Calculated properties

With r2SCAN+rVV10, we obtain for the reaction H* + H* → H2(g) (recombinative desorption) at two top atoms that surface each other across a trough (Si-H and Si-H) on Si(110) surface with H termination (1.25 nm² cell) a ZPE contribution to the activation energy of -0.10 eV and a zero-point vibrational contribution to the energy of reaction to the separated products of -0.16 eV. With r2SCAN+rVV10, we obtain for the reaction O-Hf(C5H5)(NMe2)2* + H → O-Hf(C5H5)(NMe2)(NMeCH2)* + H2 (hydrogen abstraction by a radical; following O-H* + HfCp(NMe2)3 → O-Hf(C5H5)(NMe2)2* + HNMe2; the grafted Hf is bonded to one O of the surface) on hydroxylated α-cristobalite SiO2(101) with 4.9 single silanols per nm² (1.63 nm² cell) a ZPE contribution to the surface reaction barrier E_a, referenced to the adsorbed reactant of -0.05 eV, a zero-point correction to E_TS, with the separated reactants as the zero of energy of -0.05 eV, a zero-point vibrational contribution to ΔE_ads in the pre-reaction state of 0.00 eV and a zero-point vibrational energy (ZPVE) correction to the reaction energy between separated reactants and separated products of -0.10 eV. Calculations on the reaction AsH3(g) → AsH2* + H* (dissociative adsorption) at the two atoms of one dimer (bare Ge and bare Ge) on clean Si0.5Ge0.5(001)-(2×1), coherently strained to the Si lattice constant (−2.0%) (2.36 nm² cell) with r2SCAN+rVV10 (remark: one random arrangement of the alloy) yield a ZPE contribution to the surface reaction barrier E_a, referenced to the adsorbed reactant of -0.09 eV, a zero-point correction to E_TS, with the separated reactants as the zero of energy of -0.03 eV, a zero-point vibrational contribution to ΔE_ads in the pre-reaction state of 0.06 eV and a ZPE(product) − ZPE(separated reactants) of 0.05 eV. Calculations on the reaction O-H* + Hf(OtBu)4 → O-Hf(OtBu)3* + tBuOH (first ligand exchange) on hydroxylated monoclinic HfO2(-111), with 2.3 terminal OH and 2.3 bridging OH per nm² (1.31 nm² cell) with r2SCAN+rVV10 (remark: crowded by its periodic images) yield a ZPE contribution to the surface reaction barrier E_a, referenced to the adsorbed reactant of -0.11 eV and a zero-point correction to E_TS, with the separated reactants as the zero of energy of -0.12 eV.